Simulation summary

1. hydroxylated (-111) surface of monoclinic HfO2, with 2.3 terminal and 2.3 bridging OH per nm², after 4.6 OH per nm² have been exchanged for Cl, one impact of a neutral 25 eV Ar atom, normal impact, in-plane distance from the aim point 0.71 Å for Cl (height 1.5 Å) and 0.86 Å for Hf (depth 0.8 Å), sample at 0 K, depths referenced to the topmost host atom, negative outward: r2SCAN molecular dynamics (remark: one trajectory, not a mean) increase in potential energy at t = 1.2 fs -0.01 eV, increase in potential energy at t = 7.1 fs 0.09 eV, increase in potential energy at t = 13 fs 1.06 eV, increase in potential energy at t = 19 fs 5.68 eV, increase in potential energy at t = 24.2 fs 10.21 eV, increase in potential energy at t = 27.2 fs 9.42 eV
2. reconstructed clean β-Si3N4(0001), one impact of a neutral 25 eV Br atom, perpendicular impact, aimed 1.78 Å laterally from a N atom 0.8 Å beneath the top and 0.46 Å from a Si atom 1.9 Å beneath the top, 0 K slab, at the instant of greatest force on the projectile: r2SCAN+rVV10 on r2SCAN geometries (remark: not checked against measurements; one trajectory, not a mean) relative potential energy (reference: substrate at rest, projectile far from the surface) 10.08 eV